Calculated properties

1. monoclinic ordered GeS0.5Se0.5Te (space group Pm): rVV10 theoretical band gap E_g 0.00 eV
2. rhombohedral TiSnPtS6 (space group R3), +2.4% (0001) biaxial strain: r2SCAN+D3(BJ) (remark: doubtful: the cells may differ in a second way, such as a distortion that only some of them made, so their differences needn't come from the stated change) lowest optical phonon frequency at Γ (imaginary shown as negative) 48.65 cm-1
3. tetragonal Ag2CuRu (space group P4mm): DFT-HSE06 incompressibility 141 GPa
4. AgCd2GaSe2S2 (space group Fmm2): vdW-DF3-opt2 cell volume per atom 24.9 A^3/atom
5. cubic Si4C3Ge (space group P-43m): DFT (LDA) cell volume per atom 12.4 A^3/atom
6. CuHgGaTe3 (space group Cm): PET-OMAD-S (machine-learned potential) cell volume per atom 29.3 A^3/atom
7. ZnAu2Al (space group P4/mmm): DFT-HSE06 theoretical band gap E_g 0.00 eV
8. monoclinic Zn5NiO6 (space group C2/m), [100]–[010] shear strain: +1.5%: DFT-HSE06 net spin moment 0.17 μ_B/atom
9. Pd2Zn3 (space group P-3m1): DFT-HSE06 formation energy per atom -0.49 eV per atom
10. ZrTiS4Br4 (space group C2): r2SCAN+D3(BJ)-ATM cell volume per atom 25.6 A^3/atom
11. hexagonal Ba2Rh (space group P63mc): r2SCAN+SOC DOS near E_F (about ±0.2 eV) 0.668 states/eV per atom
12. Cd4HgTe5 (space group R3m), +3% shear strain between [11-20] and [0001]: Stillinger-Weber (force field) total energy per atom referenced to zero strain 1.617 meV per atom, shear stress component 0.507 GPa
13. tetragonal Ag2GaBS4 (space group I-4): PET-OMat-S (machine-learned potential) elastic stiffness c44 21.33 GPa, Poisson's ratio ν_H in the Hill approximation 0.365, polycrystalline longitudinal sound velocity 4.671 km s⁻¹, isotropic aggregate V_S 2.152 km s⁻¹, Debye characteristic temperature from elastic data 269.9 K
14. Ta2Pb (space group I4/mmm): optB88-vdW cell volume per atom 20.2 A^3/atom
15. rhombohedral InGa5ScSb7 (space group R3m), keeping the InGa5AlSb7 lattice: DFT-r2SCAN mean NN distance 2.658 Å, average distance from the Sc site to its 4 nearest neighbors 2.796 Å
16. ScFe2In (space group Fm-3m): DFT (LDA) DOS near E_F (about ±0.2 eV) 1.381 states/eV per atom, average Fermi velocity 1.621 10⁵ m/s, degree of spin polarisation around E_F -85.10 %, largest local magnetic moment (spin contribution) 1.075 μB
17. Mo4CuGa (space group I422), on the lattice of Ta4CuGa: DFT-r2SCAN phonon resistivity ρ_ph perpendicular to c at room temperature 153.1 uOhm cm, c-axis resistivity due to electron-phonon scattering at room temperature 88.92 uOhm cm, λ_ep 0.730, electronic mean free path ℓ at room temperature 1.960 nm
18. AuCuAl2Se4 (space group I-4), +1.12% shear strain between [100] and [001]: DFT-HSE06 theoretical band gap E_g 1.76 eV
19. orthorhombic ordered GaAs0.8Sb0.2 (space group Imm2): GFN1-xTB (tight binding) cell volume per atom 25.0 A^3/atom
20. ilmenite CdSnO3 (space group R-3), +2.4% biaxial strain in the (10-10) plane, other dimensions held: DFT (LDA) total energy per atom referenced to zero strain 14.01 meV per atom, mean biaxial stress (tension positive) 6.997 GPa
21. trigonal GeSi5C5Sn (space group P3m1), at 20 GPa: GFN1-xTB (tight binding) lowest optical phonon frequency at Γ (imaginary shown as negative) 59.92 cm-1
22. Tl2CdZnF6 (space group P4/mmm), at 2 GPa: DFT-r2SCAN lowest optical phonon frequency at Γ (imaginary shown as negative) 34.81 cm-1, ε_∞ (isotropic average) 3.183, directionally averaged long-wavelength refractive index 1.784, optical birefringence (extraordinary minus ordinary) 0.004
23. RuZnGa2 (space group P4/mmm): DFT-PBEsol density ρ 9.163 g/cm³, mean NN distance 2.641 Å, cell length a 4.025 Å, unit-cell edge length c 3.422 Å, average distance from the Zn site to its 8 nearest neighbors 2.641 Å
24. KTlGeCl6 (space group F-43m): LDA+SOC G_Hill 12.91 GPa, isotropic Young's modulus in the Voigt–Reuss–Hill (VRH) scheme 33.25 GPa, elastic stiffness c11 37.00 GPa, elastic stiffness c12 20.60 GPa, elastic stiffness c44 17.50 GPa
25. tetragonal CaHf2Pt2 (space group I4/mmm): DFT-PBEsol DOS near E_F (about ±0.2 eV) 0.532 states/eV per atom, G_Hill 40.66 GPa, isotropic Young's modulus in the Voigt–Reuss–Hill (VRH) scheme 109.7 GPa, elastic stiffness c11 189.9 GPa, elastic stiffness c12 81.09 GPa, elastic stiffness c13 96.59 GPa
26. MgAl4As4Se (space group R3m): DFT (LDA) (remark: doubtful: it includes the strain energy of another functional's geometry) formation energy per atom -0.59 eV per atom
27. monoclinic MoCu2 (space group C2/c): DFT-PBEsol formation energy per atom 0.29 eV per atom
28. SrNi2Ga3 (space group P6/mmm): MS0 DOS near E_F (about ±0.2 eV) 0.715 states/eV per atom
29. orthorhombic ordered Hf0.75Zr0.25N (space group Pmm2): HSE03+SOC DOS near E_F (about ±0.2 eV) 0.195 states/eV per atom
30. trigonal Y3Sc2GaN6 (space group P3m1): DFT-r2SCAN lowest optical phonon frequency at Γ (imaginary shown as negative) 61.39 cm-1
31. Na3PS4 (space group Pmn21): optB88-vdW (remark: doubtful: it includes the strain energy of another functional's geometry) formation energy per atom -0.99 eV per atom
32. dolomite CaMgC2O6: DFT-HSE06 theoretical band gap E_g 7.23 eV